| Formula | Symmetry | Functional | Result |
|---|---|---|---|
| Mn₂AsTe | P-6m2 | r2SCAN meta-GGA | highest magnetic moment on any atom 4.04 μB; saturation magnetisation μ_0M_s 0.00 T; magnitude of the spin polarisation of the Fermi-level density of states 0.00 %; min(E_non-FM) − E_FM -20 meV per magnetic atom |
| perovskite CaCoH₃ | - | r2SCAN meta-GGA | highest magnetic moment on any atom 1.40 μB; saturation magnetisation μ_0M_s 0.00 T; min(E_non-FM) − E_FM -329 meV per magnetic atom |
| MnHf₂S₄ | Fd-3m | r2SCAN meta-GGA | highest magnetic moment on any atom 3.97 μB; saturation magnetisation μ_0M_s 0.34 T; magnitude of the spin polarisation of the Fermi-level density of states 4 %; min(E_non-FM) − E_FM 8 meV per magnetic atom |
| Zn₄MnO₅ | I-4m2 | r²SCAN+U | highest magnetic moment on any atom 4.00 μB; saturation magnetisation μ_0M_s 0.00 T; min(E_non-FM) − E_FM -115 meV per magnetic atom |